DFT results

TaZr2Si2 (P4/mbm) was studied in r2SCAN, where its theoretical electronic band gap equals 0.0 eV.

MnAs2 (Pa-3) was studied in r2SCAN, where its bulk modulus B0 equals 82 GPa.